Simulation summary

r²SCAN gives cubic HoBa2AsO6 [Fm-3m] (remark: 4f moments left out) a magnetic moment of 0.00 μB/atom.
r²SCAN gives tetragonal Nb4SiB [P4/mcc] a magnetic moment of 0.00 μB/atom.
r²SCAN predicts that orthorhombic Ga5Co6Fe [Cmmm] has a magnetic moment of 0.00 μB/atom.
r²SCAN predicts that tetragonal Ga5CoLi [P4/mbm] has a magnetic moment of 0.00 μB/atom.